Calculated properties

[DFT-r2SCAN] ordered In0.4Ga0.6As (Imm2): frequency of the lowest Γ-point optical mode (negative values denote imaginary frequencies) = 49.62 cm^-1, lattice thermal conductivity (κxx + κyy + κzz)/3 at 300 K = 15.44 W/mK, κl,avg (300 K, no isotope scattering) = 15.54 W/mK
[DFT-HSE06] ordered W0.5Mo0.5Si0.5Ge1.5 (Amm2) (remark: doubtful: it includes the strain energy of another functional's geometry): ΔHf = -0.14 eV per atom
[SOGGA] B20 RuGe (P213), -3% uniaxial strain along [001] (remark: without LO-TO splitting): highest optical phonon frequency at Γ = 312 cm^-1
[HSEsol] In2AlCo6Hf3 (Immm) (remark: doubtful): volume = 15.1 Å3/atom
[DFT-PBEsol] ordered AgZnAl0.5Ga0.5Se3 (P1): ΔHf = -0.53 eV per atom
[DFT-HSE06] RhVO4 (I41md) (remark: doubtful: it includes the strain energy of another functional's geometry): ΔHf = -1.70 eV per atom
[DFT-HSE06] InGa3P2Sb2 (Pm), -1.5% uniaxial strain along [100]: frequency of the lowest Γ-point optical mode (negative values denote imaginary frequencies) = 22.75 cm^-1
[DFT (LDA)] Ba2Ag3Ga (Pmm2): volume = 27.0 Å3/atom
[rigid-ion Morse (force field)] Al2CaSi2O8 (P-3): modulus of rigidity (Hill average) = 50.29 GPa, polycrystalline Young's modulus (Hill) = 131.2 GPa, single-crystal elastic constant C11 = 198.3 GPa, single-crystal elastic constant C12 = 98.04 GPa, single-crystal elastic constant C13 = 59.61 GPa, single-crystal elastic constant C33 = 184.2 GPa [measured: Al2CaSi2O8 (Ca-feldspar, P-1): Young's modulus = 99 GPa; Al2CaSi2O8 (anorthite, P-1): shear modulus = 39.9 GPa (single crystal, 298 K, isotropic average)]
[DFT-r2SCAN] NiRuMoNb (P-1): a = 3.804 Å, cell parameter along the b axis = 3.835 Å, unit-cell parameter c = 3.908 Å, mass per unit volume = 10.15 g/cm3, mean NN distance = 2.700 Å, mean interatomic distance between molybdenum and its 12 nearest neighbouring atoms = 2.722 Å
[DFT-HSE06] PtIrTi4 (P4/mmm): DOS near EF (about ±0.2 eV) = 0.397 states/eV per atom, modulus of rigidity (Hill average) = 97.90 GPa, polycrystalline Young's modulus (Hill) = 251.0 GPa, single-crystal elastic constant C11 = 323.9 GPa, single-crystal elastic constant C12 = 127.2 GPa, single-crystal elastic constant C13 = 148.3 GPa
[vdW-DF-cx] ZnPd3 (Pmmm) (remark: doubtful: the average over energy may be far from the value at the Fermi level itself, and can even change the other way): DOS near EF (about ±0.2 eV) = 0.937 states/eV per atom